DFT results

According to r2SCAN, Ga4Ir3La2Pt in P-4m2, #115 has a calculated band gap with spin-orbit coupling of 0.00 eV.
At the r2SCAN+rVV10 level, PaH2I2 in R-3m shows a calculated band gap with spin-orbit coupling of 0.00 eV.
According to r2SCAN, Rh2Ta5V in P-4m2, #115 has a calculated band gap with spin-orbit coupling of 0.00 eV.
According to r2SCAN, CuHfNi in I4mm, #107 has a calculated band gap with spin-orbit coupling of 0.00 eV.
At the r2SCAN level, Zr5BiAs2 in I4/mcm shows a calculated band gap with spin-orbit coupling of 0.00 eV.
At the r2SCAN level, Ru2Sn2Zn3 in Pnma, #62 shows a calculated band gap with spin-orbit coupling of 0.00 eV.
At the r2SCAN level, Ir2NbV5 in P-4m2, #115 shows a calculated band gap with spin-orbit coupling of 0.00 eV.
According to r2SCAN, Al3Au2Ca2Mg in Cm, #8 has a calculated band gap with spin-orbit coupling of 0.00 eV.